DFT results

Au2BrI (P42cm); MACE-MPA-0+D3(BJ) (machine-learned potential); formation energy per atom -0.22 eV atom⁻¹
YPtPdIn (F-43m, cubic); LAK (remark: doubtful: it includes the strain energy of another functional's geometry); formation energy per atom -0.92 eV atom⁻¹
ScY<sub>2</sub>AlN<sub>4</sub> (P2/m, monoclinic); PET-OMAD-S (machine-learned potential); formation energy per atom -1.64 eV atom⁻¹
quaternary Heusler MnCoNiSn (F-43m, cubic); DFT-r2SCAN; formation energy per atom -0.23 eV atom⁻¹
TaTi<sub>3</sub>Si<sub>8</sub> (C222, orthorhombic); DFT-PBEsol; formation energy per atom -0.66 eV atom⁻¹
Ca<sub>4</sub>Zr<sub>3</sub>PbO<sub>12</sub> (Im-3m, cubic); r2SCAN+rVV10; formation energy per atom -3.02 eV atom⁻¹
LiCuInAlTe<sub>3</sub>S (P1, triclinic); DFT-r2SCAN; formation energy per atom -0.69 eV atom⁻¹
ordered Hf<sub>0.25</sub>Zr<sub>0.75</sub>Au<sub>2</sub> (Immm, orthorhombic); DFT-r2SCAN; formation energy per atom -0.63 eV atom⁻¹
Cs<sub>2</sub>K<sub>2</sub>ZnAs<sub>2</sub> (R-3m, rhombohedral); DFT-PBEsol; formation energy per atom -0.41 eV atom⁻¹
Mn<sub>2</sub>ReFeB<sub>4</sub> (Pm, monoclinic); DFT-r2SCAN; formation energy per atom -0.38 eV atom⁻¹
MnFe2Al3 (P4/mmm); DFT-r2SCAN; formation energy per atom -0.20 eV atom⁻¹
Ba<sub>2</sub>ZrS<sub>2</sub>Te<sub>2</sub> (I4/mmm, tetragonal); SevenNet-l3i5 (machine-learned potential); formation energy per atom -1.76 eV atom⁻¹
VGe<sub>2</sub>I<sub>6</sub> (C2/m, monoclinic); N12 (remark: doubtful: it includes the strain energy of another functional's geometry); formation energy per atom -0.32 eV atom⁻¹
TiNbZn<sub>4</sub> (F-43m, cubic); MACE-MPA-0 (machine-learned potential); formation energy per atom -0.15 eV atom⁻¹
MgCoO2 (P4/mmm); DFT-r2SCAN (remark: not the ground state; doubtful: the run may have ended in a false, metastable or unconverged electronic or spin state); formation energy per atom -1.98 eV atom⁻¹
HfNbZn<sub>6</sub> (P4/mmm, tetragonal); optB86b-vdW; formation energy per atom -0.18 eV atom⁻¹
TaVGe (P4/nmm, tetragonal); BEEF-vdW; formation energy per atom -0.34 eV atom⁻¹
Sr<sub>2</sub>ZnAl<sub>3</sub> (Cm, monoclinic); DFT-r2SCAN; formation energy per atom -0.29 eV atom⁻¹
SnAgSb (P4/nmm, tetragonal); DFT-PBEsol; formation energy per atom 0.06 eV atom⁻¹
GaAlS3 (Cc); DFT-PBEsol; formation energy per atom -0.87 eV atom⁻¹
Ge<sub>3</sub>SnSeTe<sub>3</sub> (P4/mmm, tetragonal); OFR2; formation energy per atom -0.08 eV atom⁻¹
Ni3InSnSe2 (R-3m); PET-OMat-S (machine-learned potential); formation energy per atom -0.32 eV atom⁻¹
KAgH<sub>2</sub> (C2/m, monoclinic); DFT-HSE06; formation energy per atom -0.07 eV atom⁻¹
Zr<sub>3</sub>MoRu<sub>2</sub> (P4/mmm, tetragonal); DFT-HSE06; formation energy per atom -0.55 eV atom⁻¹